DFT results

LAK + Boltzmann transport with a constant mean free path gives Cu6 P5 Sr2 (I4/mmm) (structure optimized with r2SCAN) (remark: the same calculation in r2SCAN missed its lab check) an ordinary R_H at 295 K (H ∥ a, low-field limit, negative if electron-like) of 18.1 ×10⁻¹⁰ m³/C, a low-field ordinary Hall coefficient R_H at 295 K for B ∥ c of 8.72 ×10⁻¹⁰ m³/C and an ordinary R_H at 295 K (low-field limit, directional average, negative if electron-like) of 15.0 ×10⁻¹⁰ m³/C.
r2SCAN meta-GGA predicts that a Ga atom (bonded to 4 O; 3.72 Å from the defect) at interstitial H (charge -1; as a hydroxyl; nearest metals Ga at 2.5 Å, Ga at 2.5 Å, Ga at 2.7 Å, Ga at 3.0 Å and Ga at 3.1 Å) in amorphous In-Ga mixed oxide with a molar In-to-Ga ratio of 1:5 (remark: not checked against measurements; a learned potential made the glass; metals trap two of the electrons, and in HSE06 such forms are almost never as stable as charge +1; includes a lasting rearrangement of the glass; without the cell's charged background, about 0.2 eV higher per unit of positive charge; with the core hole its sign may differ) has an initial-state contribution to the Ga 1s binding energy shift from the average over Ga atoms in the defect-free film of 0.07 eV and a Ga 1s binding energy shift in the initial-state approximation, relative to the same atom without the defect of -0.28 eV.
r²SCAN+rVV10 gives the reaction Al(CH3)3(g) → Al(CH3)2* + CH3* (dissociative adsorption; Al(CH3)2 goes to the P atom and CH3 to the In atom) at two bonded surface atoms (bare In and bare P) on pristine (110) facet of InP (1.47 nm² surface cell) a length of the new aluminum–phosphorus bond in the reaction product of 2.32 angstrom and a length of the new carbon–indium bond in the reaction product of 2.17 angstrom.
r2SCAN meta-GGA predicts that diffusion of interstitial Ge in cubic diamond (C) (path: the lowest for long-range travel, charge 0) (remark: a change of spin could lower the barrier; this method missed its lab check) has an E_m(ΔV/V_0 = -1.5%, hydrostatic strain) of 7.910 eV, an E_m(ΔV/V_0 = +1.5%, hydrostatic strain) of 7.811 eV, a lowest migration barrier over all orientations under -2% biaxial strain in the (001) plane of 8.130 eV, a lowest migration barrier over all orientations under +2% biaxial strain in the (001) plane of 7.443 eV, a lowest migration barrier over all orientations with uniaxial stress along [110] giving -1% strain of 7.781 eV and a lowest migration barrier over all orientations with uniaxial stress along [110] giving +1% strain of 7.617 eV.
DFT (PBEsol) gives adsorbed atomic Se on the (111) surface of Cu (Fm-3m) (unreconstructed, with the A step (close-packed, with a square microfacet), on the vicinal (557) surface with terraces 12.4 Å wide, one Se per 7.6 Å of step, with Se at the step, bonded to 2 Cu of the step's edge, 2 Cu of the step's foot and 1 Cu of the terrace) (remark: converged only to about 0.04 eV) a ΔΦ relative to the clean surface of 0.09 eV.
LAK on r²SCAN geometries gives an O atom (bonded to 3 In and 1 Ga at 1.91 to 2.65 Å) in amorphous InGaZnO4 with a low mass density of 4.75 g cm⁻³ (defect-free quenched configuration #2) (remark: such values missed their lab check; a learned potential made the glass) a ¹⁷O quadrupole coupling C_Q (eQV_zz/h) of 3.99 MHz.
DD-PBE0 on HSE06 geometries predicts that the Mn_Hf defect in baddeleyite-type HfO2 (charge 0, spin 3/2, about C1 symmetry, nucleus: Hf with 7 O at 2.05 to 2.27 Å, 3.29 Å from the atom with the most spin) (remark: hardly checked against measurements for such a metal; the isotropic part lacks core polarization) has an A_iso(¹⁷⁷Hf) of 4.69 MHz and a ¹⁷⁷Hf anisotropic hyperfine parameter b (A∥ = a + 2b) of 0.33 MHz.
B2GP-PLYP-D3(BJ)//ωB97X-D3(BJ) gives the gas-phase electron-impact dissociative ionization e + SiCl(NH2)2 → SiCl(NH2)⁺ + NH2 + 2e (remark: not checked against measurements) a thermodynamic energy threshold E_thr at 0 K of 11.39 eV.
RPBE gives 6-atom Pt cluster on the W(110) surface (without surface reaction) (remark: the same calculation in r2SCAN+rVV10 missed its lab check) an energy of the heaped or upright form less the flat-lying form of 2.11 eV.
HSE06 hybrid DFT predicts that missing O atom near the interface of a HfO2 film on Si(001) (2.7 Å into the amorphous HfO2 film, measured from interface 1 (top (001) surface of Si in contact with HfO2), site with 3-fold coordination to Hf) (remark: one site in one model; one charge is only metastable; a nearby site is lower; a lower state of another sort isn't counted; not converged with the cell's size; a lower structure may be missing; this method missed its lab check; includes rebonding) has a mass-weighted atomic displacement on charge capture or emission, ΔQ (+2/0) of 19.6 amu^½ Å.
r²SCAN+rVV10//rev-vdW-DF2 gives the reaction Ti(CH2)* → Ti* + CH2* on Al-terminated Al3Ti(110) (remark: the same calculation in rev-vdW-DF2 missed its lab check; the program warned about an electronic state) an intrinsic activation energy of the surface step, from the adsorbed reactant of 0.72 eV.
B2GP-PLYP-D3(BJ)//ωB97X-D3(BJ) predicts that the gas-phase dissociation Ta(vinyl)Cl4 → Ta(vinyl)Cl3 + Cl (remark: not checked against measurements) has a BDE at 0 K of 3.88 eV.
rev-vdW-DF2 predicts that the dissociation of adsorbed SiN into adsorbed N and Si on Mo(110) (remark: not checked against measurements) has a reaction energy with each species adsorbed separately of -0.41 eV.
PBE0-D3(BJ)//ωB97X-D3(BJ) gives the reactant complex of the gas-phase abstraction Ru(dmbd)(CO)3 + CH3 → Ru(CH3C(CH2)C(CH2)CH2)(CO)3 + CH4 (doublet; dmbd: 2,3-dimethylbutadiene) (remark: not checked against measurements) an enthalpy at 298 K with respect to the infinitely separated reactants of -6.1 kJ mol⁻¹.
r²SCAN-D4/SMD//B3LYP-D4 predicts that the aqueous cleavage of the Si-O bond of SiH(SiH3)2-OH (a cluster model of silicon) by H3PO4 (3 further explicit waters, etchant at 1 mol/L, direct path with no adduct) (remark: this method missed its lab check) has a G_rel of the reactant complex (RC) at 25 °C, with the infinitely separated reactants set to zero of 23.4 kJ mol⁻¹, a free-energy barrier from the separated reactants for forming one Si–O bond and cleaving another Si–O bond with 3 hydrogen transfers at 25 °C of 57.2 kJ mol⁻¹ and a Gibbs free energy of the product complex relative to the separated reactants at 25 °C of 8.0 kJ mol⁻¹.
a collision-limit estimate on PBE0-D3(BJ) with Lindemann falloff predicts that the gas-phase reaction Co(acac)2 → Co(CH3C(O)CHCO)(acac) + CH3 (acac: acetylacetonate) (remark: not checked against measurements; a ground state's spin is unsure) has a log10 of an upper bound on the rate constant in s⁻¹ at 300 °C, in 100 Pa of N2 of -11.9.
HSE06 on r²SCAN geometries predicts that an O atom (bonded to 4 In at 2.07 to 2.30 Å) in amorphous In-Zn mixed oxide with a molar In-to-Zn ratio of 2:1 (defect-free quenched configuration #1) (remark: such values missed their lab check; a learned potential made the glass) has a ¹⁷O quadrupole coupling C_Q (eQV_zz/h) of -1.72 MHz.
RPBE//r²SCAN+rVV10 gives the reaction Si2H6(g) → SiH3* + SiH3* (dissociative adsorption) at the two atoms of one dimer (bare Si and bare Si) on Si0.75Ge0.25(001) 2×1 surface with spectator H adatoms away from the reaction site, its in-plane lattice fixed to that of Si (−1.0% strain) (surface cell area 2.36 nm²) (remark: r2SCAN+rVV10 missed its lab check on barriers; one random arrangement of the alloy) a transition-state energy relative to the adsorbed state of 0.55 eV, an E_TS relative to separated reactants of 0.71 eV, a reverse barrier height E_b,rev of 2.56 eV and a ΔE‡_overall, largest rise from any state to a subsequent one of 0.71 eV.
LAK + Boltzmann transport with a constant mean free path gives Cd4 Pt2 Sr1 (P42/mnm) (structure optimized with r2SCAN) (remark: not checked against measurements) an orbital MR (B ⊥ I, Bλ = 100 T nm, three-axis average) of 4.0 %, an orbital MR (B ⊥ I, Bλ = 1000 T nm, three-axis average) of 73 %, an orbital Δρ_∥/ρ_0 averaged over three axes at Bℓ = 100 T·nm of 1.4 % and an orbital Δρ_∥/ρ_0 averaged over three axes at Bℓ = 1000 T·nm of 22 %.
PBEsol ΔSCF on HSE06 geometries predicts that a Ga atom (bonded to 4 N at 1.94 to 1.97 Å; 3.4 Å from the defect's centre; 3.9 Å into the GaN from the interface at the N face (000-1) of GaN) at interstitial H (charge +1; 5.2 Å into the GaN from the interface at the N face (000-1) of GaN) in a stack of SiO2/GaN structure with polar interfaces (remark: atoms' shifts narrowly missed their lab check; one small model of the interface) has a Ga 2p binding energy shift referenced to the average in the interior of defect-free GaN of 0.40 eV, an initial-state Ga 2p CLS vs. the mean line of the defect-free GaN interior of 0.39 eV and a final-state shift ΔE_fin(Ga 2p) relative to the defect-free GaN interior mean of 0.01 eV.
r2SCAN meta-GGA predicts that the Na_Si defect in Mo1 Si2 (I4/mmm) (remark: not checked against measurements; may not be converged with the cell's size) has a solution energy of Na relative to bulk Na and bulk Si of 3.36 eV.
rev-vdW-DF2 gives adsorbed HCl on the Si-terminated (111) surface of CoSi2 at a preadsorbed Si coverage of 16.1 atoms nm⁻² (1.12 nm² surface supercell) a d(Cl–H) in the adsorbate of 1.32 angstrom.
HSE06 on r²SCAN+rVV10 geometries predicts that Y,Nb-codoped polar orthorhombic ZrO2 (Pca2₁) with 6.25% Y and 6.25% Nb on the cation sites (0 GPa, one Zr28Y2Nb2O64 quasirandom supercell, spatially uniform +P to −P switching, cross-plane oxygen motion through Pbcm) has a theoretical band gap (at the transition state) of 4.76 eV.
transition-state theory on rev-vdW-DF2//r²SCAN+rVV10 predicts that the reaction C4H10O3P* + H* → BuPO3H2 at a full inhibitor layer of butylphosphonic acid (bound by BuPO3H2 + OH* → PC4H10O3* + H2O; 3.4 per nm²) on amorphous SiO2 with 4.1×10¹⁴ OH/cm² (1.45 nm² surface unit cell) (remark: r2SCAN+rVV10 missed its lab check on layers' densities and losses; one patch of a glass that a learned potential made; other bonds change too; the slab has a lower form) has a log10(k_−1/s⁻¹) for the reverse step at 250 °C of 2.0, a k_B T² d ln k_des/dT for the gaseous product at 250 °C of 2.54 eV and a lg(k_des/s⁻¹) for gaseous product desorption, T = 250 °C of -4.1.